DFT results

compound & symmetry & system & functional & remark & orbital contribution to the transverse MR ratio (3-axis avg., B·λ = 100 T·nm) [%] & orbital contribution to the transverse MR ratio (3-axis avg., B·λ = 1000 T·nm) [%] & orbital Δρ/ρ (B ∥ I, three-axis average, Bℓ = 100 T nm) [%] & orbital Δρ/ρ (B ∥ I, three-axis average, Bℓ = 1000 T nm) [%] \\
\hline
La$_3$Al & Pm$\bar{3}$m & r2SCAN structure & HSE06 + Boltzmann transport with a constant mean free path & not checked against measurements; the lattice has imaginary phonons at 295 K in one or more functionals & 1.7 & 40 & 1.3 & 27 \\